Within PBE, ordered Cd0.5Hg0.5S0.75Se0.25 [#156] (remark: doubtful) is found to have a shear modulus (VRH average) of 14.14 GPa, a VRH-averaged elastic modulus E of 38.66 GPa, a stiffness matrix element C11 of 68.81 GPa, a stiffness matrix element C12 of 43.72 GPa, a stiffness matrix element C13 of 32.99 GPa and a stiffness matrix element C33 of 79.66 GPa.
ordered Mg0.5Zn0.5O [#31] was studied in PBE (remark: without LO-TO splitting), where its ω_max(Γ) equals 532 1/cm.
CaHf2O5 [#63] was studied in r2SCAN, where its longest Hf–X distance (X = first-shell neighbor) equals 2.291 Å.
In the lab, unstrained ScAlO3 (perovskite, Pnma) shows a density of 4.28 g/cm³. scandium aluminate [#12] ((001)-plane biaxial strain: -0.75%) was studied in LDA, where its cell parameter a equals 10.77 Å, its length of lattice vector b equals 2.941 Å, its unit-cell parameter c equals 6.511 Å, its volumetric mass density equals 3.985 g/cm3, its average distance from each atom to its closest neighbor equals 1.892 Å and its minimum distance from O to its nearest neighbors equals 1.780 Å.